formula, space group, system, theory, remark, result
monoclinic HfO₂, P2₁/c, "H in an interstitial position, net spin 1 μB at charge 0 and 0 μB at charge -1", HSE06, "one charge is never the lowest (negative U); the host also self-traps holes; from an extrapolated curve; such barriers missed their lab check, and real ones can be far lower", "classical barrier to hole trapping by the defect in charge state -1, from configuration-coordinate curves 0.31 eV"
ZnGaInO₄, P2/m, "Zn antisite on the In site, with its cations ordered, on the In site with 6 O neighbours at a mean 2.19 Å, net spin 2 μB at charge +1 and 1 μB at charge 0", DD-r2SCAN, "from an extrapolated curve; such barriers missed their lab check, and real ones can be far lower", "classical barrier for electron capture at charge state +1 (configuration-coordinate diagram) 0.73 eV; non-radiative electron-capture barrier by Marcus theory, starting from charge state +1 1.11 eV; classical barrier to hole trapping by the defect in charge state 0, from configuration-coordinate curves 0.01 eV; Marcus barrier height for hole trapping at the defect with charge 0 0.05 eV"
beta-Si3N4, P63/m, "Si on N's site, on the N site with 3 Si neighbours at a mean 1.73 Å, net spin 1 μB at charge 0 and 0 μB at charge -1, in a metastable form at charge -1", HISS, "one charge is never the lowest (negative U); such barriers missed their lab check, and real ones can be far lower", "classical barrier for electron capture at charge state 0 (configuration-coordinate diagram) 0.38 eV; non-radiative electron-capture barrier by Marcus theory, starting from charge state 0 0.37 eV"
GaN, -, "W in an interstitial position, net spin 1 μB at charge +1 and 0 μB at charge 0", HISS, "the same atoms are lower as another defect; such barriers missed their lab check, and real ones can be far lower", "classical barrier for electron capture at charge state +1 (configuration-coordinate diagram) 0.04 eV; non-radiative electron-capture barrier by Marcus theory, starting from charge state +1 0.04 eV"